DFT-r2SCAN predicts that Na2MgC4 (I-4m2) has a ρ of 1.47 g/cm³ and an energy relative to the most stable decomposition products of 267 meV/atom.
DFT-PBE predicts that copper thiochromite (Cm, No. 8) has a ρ of 4.30 g/cm³, an energy relative to the most stable decomposition products of 222 meV/atom, a cohesive energy E_c of 3.85 eV/atom and a N(E_F) of 0.28 per eV per atom.
DFT-r2SCAN predicts that MnAu2 (I4/mmm, No. 139) has a ρ of 14.84 g/cm³, an energy relative to the most stable decomposition products of -13 meV/atom, a cohesive energy E_c of 3.66 eV/atom and a N(E_F) of 0.32 per eV per atom. In experiments on it, the density is 15.33 g/cm³ (body-centred tetragonal, powder, Debye-Scherrer X-ray diffraction).
r2SCAN+rVV10 gives RbCuBr4 (P21/c, No. 14) a ρ of 4.20 g/cm³, an energy relative to the most stable decomposition products of 52 meV/atom and a cohesive energy E_c of 2.67 eV/atom.
r2SCAN+rVV10 gives CsK2As (Fm-3m, No. 225) a ρ of 3.47 g/cm³, an energy relative to the most stable decomposition products of -14 meV/atom and a cohesive energy E_c of 1.90 eV/atom.
DFT-r2SCAN predicts that Mn3Rh (Cmcm, No. 63) has a ρ of 7.85 g/cm³, a cohesive energy E_c of 4.09 eV/atom and a N(E_F) of 0.41 per eV per atom.
DFT-r2SCAN predicts that BaLa2CoS5 (I4/mcm, No. 140) has a ρ of 4.86 g/cm³ and a cohesive energy E_c of 5.35 eV/atom.
DFT-r2SCAN gives CrTiO4 (Pmn21) a ρ of 4.57 g/cm³, an energy relative to the most stable decomposition products of 29 meV/atom, a cohesive energy E_c of 5.98 eV/atom and a N(E_F) of 0.12 per eV per atom.
DFT-r2SCAN predicts that ErAl3C3 (Pnma, No. 62) has a ρ of 5.48 g/cm³ and an energy relative to the most stable decomposition products of -117 meV/atom.
DFT-r2SCAN gives LaZnSb2 (P4/nmm, No. 129) a ρ of 6.98 g/cm³, an energy relative to the most stable decomposition products of 69 meV/atom, a cohesive energy E_c of 3.38 eV/atom and a N(E_F) of 0.37 per eV per atom.
DFT-r2SCAN predicts that Tl2CdGeSe4 (I-42m, No. 121) has a ρ of 6.77 g/cm³, an energy relative to the most stable decomposition products of -7 meV/atom and a cohesive energy E_c of 2.94 eV/atom. When it is measured, the density is 6.995 g/cm³ (tetragonal, calculated from X-ray lattice parameters).
DFT-r2SCAN predicts that LuAcS3 (Pnma, No. 62) has a ρ of 6.90 g/cm³, an energy relative to the most stable decomposition products of 32 meV/atom and a cohesive energy E_c of 5.79 eV/atom.